Task: estimate the PBEsol result for the band of the bend of OH bonded to Si (mixed with the Si-O stretch of OH bonded to Si; motion of the slab's own bonds; 3 modes per cell) at the reacting site after the step O-H* + HfI4 → O-HfI3* + HI on α-cristobalite SiO2(101) with 4.9 single silanols per nm² (1.6 nm² cell) (remark: not checked against measurements; the product may have lower forms; less sure, as it couples to atoms that were held; rough, from few k-points).
Answer: in-plane infrared intensity Ix + Iy per cell 760 km/mol